Computed values

ZnGa2Te4 (P-42m) by r2SCAN => cell volume per atom 31 Å³/atom
Au4Sc2Mg2B (I4/mmm, No. 139) by r2SCAN+SOC => cell volume per atom 18 Å³/atom